Within r²SCAN, hexagonal WSi2 [P6222] is found to have a cohesive energy including spin-orbit coupling of 5.85 eV atom⁻¹. K3TaF8 [P63mc] was studied in r²SCAN, where its cohesive energy including spin-orbit coupling equals 4.82 eV atom⁻¹. Within r²SCAN, orthorhombic KCu₂TaS₄ [Ama2] is found to have a cohesive energy including spin-orbit coupling of 4.49 eV atom⁻¹. cubic MgTaRuIr [F4̄3m] was studied in r²SCAN, where its cohesive energy including spin-orbit coupling equals 6.07 eV atom⁻¹.